compound & case & method & C 1s core-level binding energy (CLBE, from the surface's pre-adsorption vacuum level, aligned to one measured peak) [eV] \\
\hline
bare anatase TiO2(101) & C atom (bonded to H, N and C; one of 2 alike) of intact adsorbed pyrrole, coverage 0.86 per nm² & r2SCAN ΔSCF on r2SCAN+rVV10 geometries & 290.38 \\